DFT results

compound, space group, case, method, remark, result
intermetallic PdAgSn4, P4/mmm, -, PBEsol, -, calculated energy gap 0.0 eV
magnesium copper indium telluride (MgCuInTe3), Cm, -, MS0, doubtful: it includes the strain energy of another functional's geometry, enthalpy of formation -0.5 eV atom⁻¹
intermetallic Ca2Pt4GaSn3, P-4m2, "H_i^{0}, calculated in a cell of 30 atoms", r2SCAN+SOC, -, electronic density of states near the Fermi level (within about 0.4 eV) 0.426 states/eV per atom
intermetallic CoNiCu2(11-20) slab, P-6m2, 3.7 Å slab, HSE06, -, electronic density of states near the Fermi level (within about 0.2 eV) 0.189 states/eV per atom; spin polarisation near the Fermi level 4.61 %
europium hydride (EuH2), Pnma, "(001) surface, 6.9 Å slab", BEEF-vdW, -, net spin moment 2.3 μ_B/atom
Pb7S3Se4, Cm, "Cl_Se (site 1 of 4), 1 out of 12", r2SCAN, -, unit-cell parameter a 7.495 Å; lattice parameter b 4.298 Å; cell parameter along the c axis 24.79 Å; average nearest-neighbor distance at the 6-coordinate dopant site 3.190 Å; change in average atomic volume 0.449 %
V7W2Mo2, C2/m, "(100) surface, 10.8 Å film", r2SCAN+SOC, -, electronic density of states near the Fermi level (within about 0.2 eV) 1.063 states/eV per atom
Ba3In2P4, C2/c, "Si substituting for In, 1 in 8", HSE06, -, energy of substitution 1.3 eV
intermetallic TiRh8, -, "(110)-oriented slab, ≈11-Å-thick layer, film plane {100} in the underlying cubic frame, outermost Rh exchanged for Pd", N12, -, electronic density of states near the Fermi level (within about 0.2 eV) 1.130 states/eV per atom
intermetallic Ce2Pd2Cd, P4/mbm, -, HSE06, -, net spin moment 0.4 μ_B/atom
barium silver selenide (Ba2Ag2Se3), P-1, "Va_Se^{0} (3-fold site), 28-atom supercell, referenced to the pure elements", r2SCAN-L, doubtful: it includes the strain energy of another functional's geometry, ΔE_f 3.1 eV
ordered Hf0.5Ti0.5N(001) slab, I41/amd, 6.5 Å slab, PBEsol, -, electronic density of states near the Fermi level (within about 0.2 eV) 0.432 states/eV per atom